Compound	Symmetry	System	experiment	Method	Result
MgSiO3	C2/c	-	MgSiO3 (enstatite, Pbca): formation enthalpy = -1548.9 kJ/mol (298 K)	DFT-r2SCAN	formation enthalpy -2.9 eV per atom
TiNbMn2Ge2	P-62m	-	-	DFT-r2SCAN	formation enthalpy -0.5 eV per atom
Fe8Ti3O18	C2/m	-	-	LDA+U, by the generalised Bloch theorem	generalized Bloch theorem (GBT) stabilization energy of a spin spiral with respect to the lowest-energy collinear configuration 9.7 meV per magnetic atom; spin-spiral period length 2π/q via the generalized Bloch theorem (GBT) 12 Å
CrTa9Nb2S6	Pma2	-	-	vdW-DF3-opt2	formation enthalpy -0.6 eV per atom
Th2Se3	Pnma	(001) surface	-	DFT-r2SCAN	surface energy 0.6 J/m²
Mn3CuGa2	P-3m1	-	-	DFT-r2SCAN	mass density 7.29 g/cm3; energy above the convex hull of competing phases 56 meV atom⁻¹; cohesive energy 3.35 eV per atom; density of states at the Fermi level 0.29 per eV per atom
LaTaCuSi	Pmma	-	-	DFT-r2SCAN	magnetic moment per atom 0.0 Bohr magnetons per atom
BaLa2SnTe2	Pmmn	-	-	DFT-r2SCAN	mass density 5.73 g/cm3; energy above the convex hull of competing phases 36 meV atom⁻¹; cohesive energy 4.58 eV per atom; density of states at the Fermi level 0.07 per eV per atom
Ni2IrO5	P-1	-	-	DFT-HSE06	V/N 10 Å³ per atom
MnTi2O6	I4_1md	transition: Néel	-	HSE06 fit to orders	Weiss temperature θ from exchange constants fitted to HSE06 spin-configuration energies -15 K
Fe2GeO5	Pmc21	(010) surface	-	DFT-r2SCAN	IP 6.6 eV
La3Ag3Al2	P21/m	-	-	DFT-r2SCAN	V/N 25 Å³ per atom
Cu2Pd3Te4	Fd-3m	-	-	r2SCAN+rVV10	V/N 21 Å³ per atom
Sm4EuNi3C	Pmmn	-	-	DFT-r2SCAN	mass density 7.68 g/cm3; energy above the convex hull of competing phases 40 meV atom⁻¹; density of states at the Fermi level 0.60 per eV per atom
CrSn3P4	P1	-	-	r2SCAN+rVV10	calculated band gap 0.0 eV
FeGa4Al	I4/mcm	-	-	r2SCAN+DMFT at 600 K with a fixed double counting, paramagnetic	energy gap from paramagnetic DMFT 0.0 eV; DMFT quasiparticle mass enhancement m*/m_b 1.50; DMFT Sommerfeld coefficient C_el/T per formula unit 15.6 mJ/(mol K²); maximum DMFT instantaneous local moment √⟨m_z²⟩ 1.77 μ_B; largest long-time local moment (z component, paramagnetic DMFT) 0.58 μ_B